compound & symmetry & case & theory & result \\
\hline
NiTaO4 & F222 & on the lattice of FeTaO4 & HISS & net magnetization 0.00 μ_B/atom \\
Sn7Ge6Si3 & Pm & - & r2SCAN & formation energy 0.10 eV per atom \\